* (0 0 1)-oriented LaSb₃S₆ surface in P2₁/m: RPBE adsorption energy of H by RPBE 0.77 eV
* (1 1 2)-oriented VMnCoIr₅ surface in P4/mmm: RPBE adsorption energy of H by RPBE -0.46 eV, adsorption energy of OH by RPBE -0.30 eV, adsorption energy of H less that of OH by RPBE -0.16 eV
* (1 0 0)-oriented Mg₉PtAu₈Sn₉ surface in I4̄m2: RPBE adsorption energy of H by RPBE 0.11 eV, adsorption energy of S by RPBE -0.94 eV, adsorption energy of H less that of S by RPBE 1.05 eV
* (1 1 1)-oriented PrRu₂B₂ surface in Fddd: RPBE adsorption energy of H by RPBE -0.75 eV, adsorption energy of N by RPBE -0.87 eV, adsorption energy of H less that of N by RPBE 0.12 eV
* (0001)-oriented Ti₆TaV₇S₂₆ surface in P3̄: RPBE adsorption energy of H by RPBE -0.52 eV
* Ni16Ag6As7 in Fm-3m, (111) surface, slab: large: RPBE adsorption energy of H by RPBE -0.44 eV, adsorption energy of Cl by RPBE -1.04 eV, adsorption energy of H less that of Cl by RPBE 0.60 eV
* (1 1 2)-oriented CuAg₅In₂ surface in P4/mmm, slab: large: RPBE (remark: relaxed again to a volume 8% larger than its try's) adsorption energy of H by RPBE 0.18 eV, adsorption energy of CO by RPBE -0.42 eV, adsorption energy of H less that of CO by RPBE 0.60 eV
* Cs6RhPd23Te12 in Cm, (001) surface: RPBE (remark: relaxed again to a volume 8% larger than its try's) adsorption energy of H by RPBE -0.02 eV
* (0 0 1)-oriented Fe₅Te₄ surface in P4mm, slab: large: RPBE adsorption energy of H by RPBE 0.49 eV, adsorption energy of CO by RPBE -1.01 eV, adsorption energy of H less that of CO by RPBE 1.50 eV
* NbSn2 in I4/mcm, slab: large: RPBE (remark: −0.07 eV on another face) adsorption energy of H by RPBE -0.66 eV
* rock-salt ScP in Fm-3m, (100) surface: RPBE adsorption energy of H by RPBE 0.68 eV, adsorption energy of CO by RPBE -0.36 eV, adsorption energy of H less that of CO by RPBE 1.04 eV
* (0001)-oriented NiPt₂ surface in P3̄m1, slab: large: RPBE adsorption energy of H by RPBE -0.01 eV, adsorption energy of S by RPBE -0.54 eV, adsorption energy of H less that of S by RPBE 0.53 eV
* Pd2OsTe6 in P-31m, (0001) surface, slab: large: RPBE adsorption energy of H by RPBE 0.04 eV, adsorption energy of OOH by RPBE 4.24 eV, adsorption energy of H less that of OOH by RPBE -4.20 eV
* Cu2CoGe in Pmmn, (010) surface, slab: large: RPBE adsorption energy of H by RPBE -0.47 eV, adsorption energy of S by RPBE -1.06 eV, adsorption energy of H less that of S by RPBE 0.60 eV
* ordered NiGa₀.₅Al₀.₅ in P4/mmm: RPBE adsorption energy of H by RPBE -0.22 eV, adsorption energy of CH3 by RPBE 1.14 eV, adsorption energy of H less that of CH3 by RPBE -1.36 eV
* (1 0 1)-oriented RuAs surface in Pnma: RPBE adsorption energy of H by RPBE -0.42 eV
* (0 0 1)-oriented Pd₅Hg surface in Cm, slab: large: RPBE adsorption energy of H by RPBE -0.11 eV, adsorption energy of S by RPBE -0.28 eV, adsorption energy of H less that of S by RPBE 0.17 eV
* VMo7PdAu3 in P2/m, (001) surface: RPBE adsorption energy of H by RPBE 0.45 eV, adsorption energy of CO by RPBE 0.04 eV, adsorption energy of H less that of CO by RPBE 0.40 eV
* (101̄0)-oriented VNi₅Ge₃ surface in P6₃/mcm, slab: large: RPBE adsorption energy of H by RPBE -0.42 eV, adsorption energy of S by RPBE -1.12 eV, adsorption energy of H less that of S by RPBE 0.70 eV
* (0 0 1)-oriented Ir₂₄Ge₂O₃ surface in P1̄, slab: large: RPBE adsorption energy of H by RPBE -0.65 eV, adsorption energy of OOH by RPBE 4.19 eV, adsorption energy of H less that of OOH by RPBE -4.84 eV
* NiAs-type PtBi in P63/mmc, (11-20) surface: RPBE adsorption energy of H by RPBE -0.18 eV
* ZrAs2 in Pnma, (210) surface, slab: large: RPBE adsorption energy of H by RPBE 0.10 eV, adsorption energy of OH by RPBE -1.08 eV, adsorption energy of H less that of OH by RPBE 1.19 eV
* AuAlTe2 in I-42d, (110) surface: RPBE adsorption energy of H by RPBE 0.68 eV
* RhPtSb2 in Pnnm: RPBE adsorption energy of H by RPBE -0.11 eV, adsorption energy of S by RPBE 0.02 eV, adsorption energy of H less that of S by RPBE -0.14 eV
* (1 0 1̄)-oriented W₄GeP₃ surface in Pm: RPBE adsorption energy of H by RPBE -0.81 eV
* ScHf8TiN12 in P-1, (10-4) surface: RPBE adsorption energy of H by RPBE -0.69 eV, adsorption energy of S by RPBE -1.31 eV, adsorption energy of H less that of S by RPBE 0.61 eV
* (101̄0)-oriented MnAu₃Pb₂Sn₂ surface in P3̄m1: RPBE adsorption energy of H by RPBE 0.06 eV, adsorption energy of CO by RPBE -0.84 eV, adsorption energy of H less that of CO by RPBE 0.90 eV
* (3 1 1̄)-oriented Co₅Ir₂ surface in C2/m: RPBE adsorption energy of H by RPBE -0.49 eV, adsorption energy of S by RPBE -1.77 eV, adsorption energy of H less that of S by RPBE 1.28 eV
* (0001)-oriented Mg₂Ti₃Pt₂₁Cu₂ surface in R3̄m, slab: large: RPBE adsorption energy of H by RPBE -0.37 eV, adsorption energy of OH by RPBE 0.81 eV, adsorption energy of H less that of OH by RPBE -1.18 eV
* (1 1 0)-oriented LiNiCuSi surface in F4̄3m: RPBE adsorption energy of H by RPBE -0.41 eV
* (2 0 1)-oriented Pd₅Cu₂Si surface in Pbam, slab: large: RPBE adsorption energy of H by RPBE -0.22 eV, adsorption energy of S by RPBE -0.99 eV, adsorption energy of H less that of S by RPBE 0.77 eV
* NbPd3Te in Pmmm, (001) surface: RPBE adsorption energy of H by RPBE -0.07 eV